Computed values

compound & system & functional & result \\
\hline
B_Ti defect 4.0 Å beneath the Al-terminated (110) surface of Al3Ti & B moves off-site on relaxation & rev-vdW-DF2 & height of B above the clean surface's top atoms -2.66 Å; displacement of B from the lattice site 1.69 Å; distance from B to the nearest Al 2.18 Å; distance from B to the nearest Ti 2.21 Å; Bader charge of B -2.30 e; largest displacement of a host atom 0.38 Å \\
substitutional B impurity at a lattice site 4.7 Å beneath the (111) surface of Al & B moves off-site on relaxation & rev-vdW-DF2 & height of B above the clean surface's top atoms -3.65 Å; displacement of B from the lattice site 1.89 Å; distance from B to the nearest Al 2.12 Å; Bader charge of B -2.86 e; largest displacement of a host atom 0.16 Å \\
subsurface interstitial B under the Si-terminated CoSi2(111) surface & 2.0 B atoms/nm², most stable site 2.58 to 5.16 Å deep & rev-vdW-DF2 & height of B above the clean surface's top atoms -4.11 Å; distance from B to the nearest Si 1.89 Å; distance from B to the nearest Co 2.08 Å; Bader charge of B -0.83 e \\
transition state for diffusion of B into the Al-terminated θ-CuAl2(001) surface & 1.4 B/nm², most stable subsurface site at depth ≤ 2.15 Å ↔ most stable site at depth 2.15–4.3 Å & rev-vdW-DF2 & height of B above the clean surface's top atoms -1.83 Å; distance from B to the nearest Al 2.11 Å; distance from B to the nearest Cu 2.30 Å; Bader charge of B -2.14 e \\